An O atom (bonded to 1 In, 1 Ga and 1 Zn; 2.98 Å from the defect) at an O vacancy holding one H (charge -1; as H on metal; the missing O was bonded to 1 In, 2 Ga and 1 Zn; nearest metals Zn at 1.8 Å, Ga at 2.2 Å, Ga at 2.4 Å, In at 2.5 Å and Ga at 2.9 Å) in InGaZnO₄ (amorphous) was studied in LAK on r²SCAN geometries (remark: such values missed their lab check; a learned potential made the glass; it may ionize in a larger cell; metals trap two of the electrons, and in HSE06 such forms are almost never as stable as charge +1; includes a lasting rearrangement of the glass), where its oxygen-17 quadrupolar coupling C_Q equals 4.72 MHz.